Computed values

| crystal | space group | case | method | remark | theoretical electronic band gap [eV] |
|---|---|---|---|---|---|
| Ca5MgTe5S | Cm, No. 8 | under biaxial strain of -0.75% in the (100) plane | HSE06 | - | 2.3 |
| Rb2LiCrI6 | P-3m1 | -0.75% biaxial strain in the (0001) plane | r2SCAN | - | 1.3 |
| C10H18Br2N4S2Sn | P-1, No. 2 | -1.2% strain applied along the [010] axis | HSE06+D3(BJ) | doubtful: the cell's symmetry or starting geometry may have kept it from a lower structure | 4.5 |
| C4F4S3 | P-1, No. 2 | - | HSE06+D3(BJ) | - | 3.6 |